DFT results

GaN, doped with 10^15.3 cm⁻³ Mg, grown at 1400 °C with anion share 1 and 10^0 bar of hydrogen, annealed at 1050 °C | r2SCAN (remark: hydrogen from H2 or its compound with the anion, whichever gives it the lower chemical potential) | Fermi energy at room temperature: 0.282 eV | acceptor ionization energy: 0.218 eV
lithium-doped ZnO with a dopant concentration of 10^15 cm⁻³, grown at 900 °C with anion share 0.9 and a hydrogen partial pressure of 10^−2 bar | r2SCAN (remark: hydrogen from H2 or its compound with the anion, whichever gives it the lower chemical potential) | Fermi energy at room temperature: 0.295 eV | acceptor ionization energy: 0.234 eV | common logarithm of the solubility per cubic centimeter: 20.66 | dopant chemical potential relative to saturation: -1.80 eV